Simulation summary

Crystal & Space group & Case & Method & Remark & Result \\
\hline
clean InAs(110) & - & W atom (in F5W; bonded to 5 F, and to As of the surface) of the adsorbed product of the step WF6 → WF5* + F*, coverage 0.64 per nm² & PBEsol ΔSCF on r²SCAN+rVV10 geometries & not checked against measurements; the product may have lower forms; less sure, as electrons probably drifted into a level that the hole pulls down; less sure for a transition metal in a compound & W 4f7/2 binding energy shift relative to W bonded to 6 F in gas-phase WF6 -5.60 eV \\
HBr adsorbed on GaN(0001), with three F for every four top Ga atoms & - & coverage 0.95 per nm², reacted: split into Br (on Ga) and H (on F), 1 Br-H bond opened & r²SCAN+rVV10 & the slab has an unscreened polarization field & net Bader charge on the adsorbate's original atoms 0.27 e; adsorption-induced vacuum level shift -0.37 eV \\
O vacancy near the nitrided SiO2/4H-SiC interface (polar faces) & - & 0.6 Å into the amorphous SiO2 from interface 2, the C face, (000-1), of 4H-SiC against nitrided SiO2, total charge 0, reaction: Si-C + H2O → Si-OH + H-C & HSE06 & one path at one site in one model; an end point may not be fully relaxed; may include a change elsewhere in the stack; not checked against measurements & apparent activation energy relative to the separated neutral site and gas-phase H2O 1.35 eV; relative energy of the final state (zero: separated neutral site and H2O gas molecule) -0.67 eV \\
polar orthorhombic (Pca21) Hf0.5Zr0.5O2 with Gd on 12.5% of the cation sites and compensating vacancies on 3.12% of the O sites & - & clamped to the polar phase's (001) plane at +2% biaxial strain, in its own lowest orientation, one quasi-random Hf14Zr14Gd4O62 cell & HSE06 on r²SCAN+rVV10 geometries & not checked against measurements & energy referenced to the polar Pca21 film -14.1 meV per formula unit \\
wurtzite AlN & P63mc & Ca on Al's site next to interstitial H, charge -1, spin 1/2, about Cs symmetry, nucleus: Al with 4 N at 1.88 to 1.90 Å, 4.02 Å from the atom with the most spin & HSE06 & this charge is never the stable one & ²⁷Al quadrupolar coupling constant 2.01 MHz; asymmetry parameter η 0.37; spin density integrated over the atom's Voronoi cell 0.009 electrons; site-projected net spin of s character (PAW sphere) 0.003 electrons; l = 1 component of the spin population in the atom's PAW sphere 0.005 electrons; d-orbital spin population in the atom's PAW sphere 0.001 electrons \\
loss of one Cl atom from adsorbed AlHCl2 to the surface, forming AlHCl* and Cl*, on Al-terminated Ni2Al3(10-11) & - & - & harmonic transition-state theory on RPBE//rev-vdW-DF2 & - & log10 of the forward rate coefficient in s⁻¹ at 200 °C 9.3; log10 of the forward rate coefficient in s⁻¹ at 300 °C 9.9; log10 of the forward rate coefficient in s⁻¹ at 400 °C 10.3; log10 of the site-normalized backward rate constant in s⁻¹ at unit coverages, 300 °C 6.6; reactive sticking coefficient at 300 °C (log10) 0.0 \\
β-Ga2O3 & - & Li substitutional on Ga (Li_Ga), charge -1, spin 1/2, on the Ga site with 4 O at a mean 1.84 Å, about Cs symmetry, nucleus: Ga with 4 O at 1.83 to 1.86 Å, 4.27 Å from the atom with the most spin & DD-PBE0 on HSE06 geometries & the isotropic part lacks core polarization & isotropic hyperfine parameter a(⁶⁹Ga) -3.57 MHz; ⁶⁹Ga anisotropic hyperfine parameter b (A∥ = a + 2b) 0.23 MHz \\
amorphous InGaZnO_x (In/Ga/Zn molar ratio 1/1/2) & - & Zn atom (bonded to 4 O; 2.96 Å from the defect) at interstitial H (charge +1; as a hydroxyl; nearest metals Zn at 2.4 Å, In at 2.6 Å, In at 2.7 Å, Zn at 2.9 Å and Zn at 3.0 Å) & r2SCAN & such values missed their lab check; a learned potential made the glass & ⁶⁷Zn NQCC (C_Q) 40.4 MHz; electric field gradient asymmetry parameter 0.28 \\